First-principles data

| crystal | space group | case | functional | remark | result |
|---|---|---|---|---|---|
| clean m-HfO2(-111) | - | O atom (in C12H10Co2O6; bonded to C, and to Hf of the surface; O-C 1.25 Å, O-surface Hf 2.14 Å) of reacted dicobalt hexacarbonyl tert-butylacetylene (rearranged), coverage 0.76 × 10¹⁴ cm⁻² | HSE06 ΔSCF on r2SCAN+rVV10 geometries | its lab check passed, but had no case like this; other products may be lower; less sure, as electrons probably drifted into a level that the hole pulls down | binding energy Eb of the oxygen 1s level with respect to the vacuum level of the surface without adsorbates (calibrated to one measured line) 536.94 eV; O 1s binding energy shift relative to the substrate peak 1.46 eV |
| Si/Ce co-doped tetragonal ZrO2 (P42/nmc) with 3.12% Si and 3.12% Ce on the cation sites | - | fully relaxed Zr30SiCeO64 supercell, one special quasi-random structure | r2SCAN+rVV10 | - | mass density 6.065 g cm⁻³; effective polar phonon frequency 229 cm^-1 |
| shorted metal-ferroelectric-metal structure of Pca2_1 HfO2(001) with Ti-terminated TiN(111) as top and bottom electrodes | - | 8 cation planes thick, rock-salt TiN strained to fit the film, abrupt single-domain model, polarization counted from cubic fluorite, with 1/2 O added for each outermost cation at its top interface, polarized toward the top interface, planes counted from the interface that the polarization points away from | r2SCAN+rVV10 | not checked against measurements | out-of-plane polar shift between the cation and anion sublattices at cation layer 8 0.02 Å |
| theta-Al2O3 | C2/m | Ga on Al's site next to a vacancy of O, charge +1, spin 1/2, on the Al site with 4 O at a mean 1.77 Å and the O site with 3 Al at a mean 1.83 Å, about Cs symmetry, nucleus: O with 4 Al at 1.85 to 2.00 Å, 4.05 Å from the atom with the most spin | PBEsol on HSE06 geometries | this charge is never the stable one | a_iso(¹⁷O) -13.3 MHz; A_dip(¹⁷O) (A∥ = A_iso + 2A_dip) -2.24 MHz; N↑ − N↓ in the atom's Voronoi cell 0.018 electrons |
| O substituting for N at the Σ13 (510)[001] symmetric tilt grain boundary in rock-salt TiN | - | N substitutional site, 1.6 Å off the boundary plane, 1 solute/0.91 nm² | DFT-r2SCAN | not checked against measurements | solute binding energy relative to a substitutional site in bulk TiN, negative if bound -0.27 eV |
| clean (110) surface of GaAs | - | C atom (bonded to H and 2 C; C-C 1.38 to 1.41 Å) of intact adsorbed Pt(MeCp)Me3, coverage 0.74 × 10¹⁴ cm⁻² | r2SCAN+rVV10 | partly dissociated, with a bond stretched by over 18% | bonded C–H distance 1.08 Å; vertical offset Δz from the highest non-H atom of the pre-adsorption surface 3.2 Å |
| cubic InP | F-43m | Cr-for-In substitution, most stable configuration of each charge state | DFT-HSE06 | - | E_f(strained) − E_f(unstrained) for q = -1 at EF = E_VBM, hydrostatic ΔV/V0 = -1.5% -51 meV; E_f(strained) − E_f(unstrained) for q = -1 at EF = E_VBM, hydrostatic ΔV/V0 = +1.5% 46 meV; ΔEf at -2% biaxial strain in the (001) plane, lowest-energy defect orientation, q = -1, EF = E_VBM -205 meV; ΔEf at +2% biaxial strain in the (001) plane, lowest-energy defect orientation, q = -1, EF = E_VBM -184 meV; formation energy at -1% strain under [110] uniaxial stress relative to the unstrained crystal, charge state -1, energetically most favourable orientation, Fermi level at the valence band maximum -86 meV; formation energy at +1% strain under [110] uniaxial stress relative to the unstrained crystal, charge state -1, energetically most favourable orientation, Fermi level at the valence band maximum -46 meV |
| the gas-phase ligand exchange TaI5 + SiH(CH3)3 → TaHI4 + SiI(CH3)3 | - | - | CCSD(T)//ωB97X-D3(BJ) | not checked against measurements | enthalpy of reaction at 298 K 1.9 kJ/mol |
| gas-phase dissociative electron attachment e⁻ + IrCp(vtms)(CO) → Ir(vtms)(CO)⁻ + Cp | - | vtms: vinyltrimethylsilane | B2GP-PLYP-D3(BJ)//ωB97X-D3(BJ) | not checked against measurements | thermodynamic energy threshold E_thr at 0 K 2.22 eV |
| Ni(111) with an adatom | - | reaction Ni* + CH3COOH(g) → Ni(CH3COO)* + 0.5 H2(g) at the added Ni atom (originally bonded to 3 Ni), 1.30 nm² cell | r2SCAN+rVV10 | not checked against measurements | reaction energy of the ligand uptake step -1.72 eV |
| missing N atom near the interface of a HfO2 film on GaN(0001) | - | d = 0.9 Å from interface 2 into GaN, (000-1) N-face of GaN abutting HfO2, NN: 3 Ga + 1 Hf | HISS | one site in one model; the defect moves or rebonds away from this site; includes a wider rearrangement of the stack; the same calculation in HSE06 missed its lab check | spacing of the (q/q−1) and (q+1/q) charge transition levels, U_eff = ε(q/q−1) − ε(q+1/q), at q = +2 -0.04 eV; spacing of the (q/q−1) and (q+1/q) charge transition levels, U_eff = ε(q/q−1) − ε(q+1/q), at q = +1 -0.09 eV |
| Cd-doped GaP (F-43m, 3.9×10²⁰ cm⁻³, 1.56% of Ga sites substituted) | - | non-SOC calculation, ordered array of neutral impurities, host at its undoped r2SCAN lattice constants | LAK on r2SCAN geometries | not checked against measurements | distance of the Fermi level below the top of the valence band when as many holes are added to the undoped host's rigid bands 0.132 eV; rigid-band DOS at EF of the host at the same p-type carrier concentration 4.5e+21 per eV per cm³ |
| wurtzite AlN | P63mc | complex formed by a Ca-for-Al substitution and a S-for-N substitution, charge +1, spin 1/2, about Cs symmetry, nucleus: Ca with 4 N at 2.16 to 2.47 Å and 1 S at 2.47 Å, part of the defect, 2.18 Å from the atom with the most spin | DFT-HSE06 | the isotropic part lacks core polarization | ⁴³Ca Fermi-contact hyperfine constant -12.7 MHz; anisotropic ⁴³Ca hyperfine constant b (A∥ = a + 2b) -9.56 MHz |
| zinc-blende GeSi | - | complex formed by a Ge vacancy defect and O in an interstitial position, atomically ordered alloy, net magnetization 1 μB/cell (q = -1), 0 μB/cell (q = -2) | DD-r2SCAN | the same atoms are lower as another defect; such barriers missed their lab check, and real ones can be far lower | classical electron trapping barrier from configuration-coordinate potential energy curves, defect charge -1 before capture 0.03 eV; nonradiative electron capture barrier in the Marcus approximation, charge state -1 before capture 0.03 eV; Marcus hole-capture barrier, q = -2 0.80 eV |
| clean (0001) surface of ruthenium | - | surface Ru atom (bonded to 9 Ru, and to Ru of the adsorbate; level with the adsorbate-free surface's top heavy atom; one of 2 alike) beside intact adsorbed RuCp2, coverage 0.99 × 10¹⁴ cm⁻² | PBEsol ΔSCF on r2SCAN+rVV10 geometries | its lab check passed, but had no case like this; partly dissociated, with a bond stretched by over 18% | binding energy of the Ru 3d5/2 photoemission line (zero at the Fermi level, calibrated using one measured line) 279.76 eV; Ru 3d5/2 binding energy shift relative to the substrate peak -0.23 eV |
| OH-terminated amorphous SiO2 (4.1 OH nm⁻²) | - | band of the antisymmetric C-H stretch of CH2 bonded to C and O (mixed with the antisymmetric C-H stretch of CH3 bonded to C; one mode per cell) at the reacting site after the step O-H* + SiMe3(OEt) → O-SiMe2(OEt)* + CH4, supercell cross-section 1.5 nm² | DFT-PBEsol | not checked against measurements; one small patch, and a learned potential made the glass; the product may have lower forms | absolute IR intensity A per cell (E-field perpendicular to the surface) 0.6 km/mol |
| vacancy-compensated Sr-doped Pca2₁ HfO2, Sr on 6.25% of cation sites and vacancies on 3.12% of O sites | - | Hf30Sr2O62 SQS supercell, one configuration, matched to the polar phase's (001) plane at 0% biaxial strain, own lowest-energy orientation | r2SCAN+rVV10 | not checked against measurements | energy relative to the polar orthorhombic Pca2_1 film 0.0 meV per formula unit |
| vapor-phase oxidative addition (OA) step Rh(CH2CHCH2)(CO) + N2H4 → Rh(CH2CHCH2)(NH2)2(CO) | - | - | ωB97X-D3(BJ) | - | Hirshfeld stockholder charge of the first reactant's rhodium atom 0.19 e; reacting N–N bond distance in reactant 2 1.42 Å; Mayer bond order of the reacting N–N bond in the second reactant 1.08; partial atomic charge (Hirshfeld) on the reacting nitrogen of the second reactant -0.23 e |
| amorphous In-Ga-Zn oxide (In:Ga:Zn = 3:1:1) | - | In atom (bonded to 5 O; 3.95 Å from the defect) at an O vacancy (charge +2; the missing O was bonded to 4 In; nearest metals In at 2.2 Å, In at 2.4 Å, In at 2.5 Å, In at 2.8 Å and Zn at 3.3 Å) | DFT-r2SCAN | not checked against measurements; a learned potential made the glass; includes a lasting rearrangement of the glass; without the cell's charged background, about 0.2 eV higher per unit of positive charge; with the core hole its sign may differ | initial-state In 1s core-level binding energy shift relative to the In average in the defect-free film 0.50 eV; initial-state contribution to the In 1s binding energy shift, referenced to the same atom with no defect present 0.03 eV |
| isolated Cu atom adsorbed at the B-type ledge of Pd(111) (triangular microfacet geometry) | - | - | DFT-PBEsol | the program warned about an electronic state | adsorption energy difference between the foot of the step and the terrace (step minus terrace, negative if the step is favored) -0.728 eV |
| layered hexagonal phase of AlN containing magnesium at 8.33% and silicon at 8.33% of the cation sites, constrained to stay flat | - | in-plane lattice fixed to that of wurtzite (0001) at +3% biaxial strain, one Al40Mg4Si4N48 special quasirandom structure | DFT (LDA) | not checked against measurements | total energy difference with respect to the wurtzite-phase film 175.2 meV per formula unit |
| bare NiAl(110) | - | ordered monolayer of the carboxylic acid C3H6O2 (R-COOH → RCOO* + ½ H2, R = ethyl), 3.46 molecules per nm², 2 per cell | rev-vdW-DF2 | not checked against measurements | grafting energy per molecule from the vapour onto the ungrafted surface (favourable when negative) -1.62 eV; area-normalised energy of reaction between the uncoated substrate and the vapour (negative when exothermic) -5.6 eV/nm²; bare-surface work function Φ0 4.91 eV |
| amorphous In-Ga oxide (In:Ga = 1:1) | - | O atom (bonded to 3 In; 3.47 Å from the defect) at an O vacancy with one H 2.4 Å away (charge -1; as H on metal; the missing O was bonded to 1 In and 2 Ga; the metals nearest to the vacant site are Ga at 1.3 Å, In at 1.9 Å, Ga at 2.2 Å, Ga at 3.6 Å and In at 3.6 Å) | DFT-r2SCAN | such values missed their lab check; a learned potential made the glass; metals trap two of the electrons, and in HSE06 such forms are almost never as stable as charge +1 | C_Q(¹⁷O) 5.10 MHz; asymmetry ηQ of the quadrupole coupling tensor 0.37 |
| amorphous 1:1:4 indium-gallium-zinc oxide | - | O atom (bonded to 1 In and 3 Zn; 2.86 Å from the defect) at an O vacancy holding one H (charge +1; as H on metal; the missing O was bonded to 1 In and 3 Zn; nearest metals Zn at 1.8 Å, Zn at 1.8 Å, Zn at 2.0 Å, In at 2.4 Å and Ga at 3.6 Å) | DFT-r2SCAN | such values missed their lab check; a learned potential made the glass | C_Q(¹⁷O) -1.82 MHz; asymmetry ηQ of the quadrupole coupling tensor 0.72 |